Crystal  Space group  Method  Result
Sr-Cu-Bi compound SrCuBi  P63/mmc  r2SCAN+rVV10  average phonon frequency 101 cm-1; Debye characteristic temperature from the first moment of the phonon spectrum 195 K; widest phononic band gap 0 cm-1; phonon zero-point energy EZP 18.9 meV atom⁻¹; heat capacity per unit mass at constant volume and 298 K 0.203 J g⁻¹ K⁻¹
O1-nickel dioxide  P-3m1  r2SCAN+U+rVV10  Ni phonon band center 378 cm-1; O phonon band center 533 cm-1
Co2(AsO4)Cl  P21/m  r2SCAN+U  Co phonon band center 194 cm-1; As phonon band center 332 cm-1; O phonon band center 459 cm-1; Cl phonon band center 193 cm-1
LaAsS  Pnma  DFT (r2SCAN)  La phonon band center 117 cm-1; As phonon band center 140 cm-1; S phonon band center 223 cm-1
manganese gallium boride (MnGaB)  Cmmm  DFT (r2SCAN)  Mn phonon band center 237 cm-1; Ga phonon band center 141 cm-1; B phonon band center 590 cm-1
K5Pr4Si4O16F  I-4  DFT (r2SCAN)  K phonon band center 158 cm-1; Pr phonon band center 141 cm-1; Si phonon band center 591 cm-1; O phonon band center 451 cm-1; F phonon band center 215 cm-1
lanthanum cerium yttrium nitride (La4Ce3YN8)  R-3m  DFT (r2SCAN)  La phonon band center 124 cm-1; Ce phonon band center 136 cm-1; Y phonon band center 162 cm-1; N phonon band center 284 cm-1
indium aluminum arsenide (In3AlAs4)  P-43m  r2SCAN+rVV10  In phonon band center 123 cm-1; Al phonon band center 288 cm-1; As phonon band center 174 cm-1